Calculations on Mg2Ge2P3Sb in C2 with r2SCAN yield a CBM effective mass of 0.24 m_e.